Computed values

Q: What does PET-MAD-S 1.6+D3(BJ) (machine-learned potential) give for RaSnF6 in R-3 (remark: without LO-TO splitting)?
A: The top optical phonon is 509 cm⁻¹.

Task: estimate the DFT (PBEsol) result for RbKNaAuF6 in F-43m (remark: without LO-TO splitting).
Answer: top optical phonon 492 cm⁻¹

Task: estimate the PET-OMat-S (machine-learned potential) result for V5Ru4Co in P4/mmm (remark: without LO-TO splitting).
Answer: top optical phonon 267 cm⁻¹

Task: estimate the SevenNet-0 (machine-learned potential) result for NaSc2AsO6 in R3 (remark: without LO-TO splitting).
Answer: top optical phonon 680 cm⁻¹

Task: estimate the rVV10 result for C6H16Cu2N2O12 in P-1 (0.5 GPa) (remark: without LO-TO splitting).
Answer: top optical phonon 3397 cm⁻¹

Q: What does DFT (PBEsol) give for Sc2GaAlN4 in I-4 (+1.5% uniaxial strain along [110]) (remark: without LO-TO splitting)?
A: The top optical phonon is 635 cm⁻¹.

Task: estimate the PET-OMat-S (machine-learned potential) result for TaAlW2Mo2 in I4/mmm (remark: without LO-TO splitting).
Answer: top optical phonon 309 cm⁻¹

Task: estimate the r²SCAN+D3(BJ) result for C16H22O8 in P-1 (3 GPa) (remark: without LO-TO splitting).
Answer: top optical phonon 3186 cm⁻¹

Task: estimate the DFT (r2SCAN) result for Co4PtCu in P-6 (remark: without LO-TO splitting).
Answer: top optical phonon 268 cm⁻¹

Q: What does vdW-DF-C09 give for RbAuF6 in R-3 (remark: without LO-TO splitting)?
A: The top optical phonon is 597 cm⁻¹.

Task: estimate the MACE-MPA-0 (machine-learned potential) result for TaV3Co4Ge4 in Pm (remark: without LO-TO splitting).
Answer: top optical phonon 304 cm⁻¹

Task: estimate the MACE-MPA-0 (machine-learned potential) result for Hf4NbGa3 in I4/mmm (remark: without LO-TO splitting).
Answer: top optical phonon 174 cm⁻¹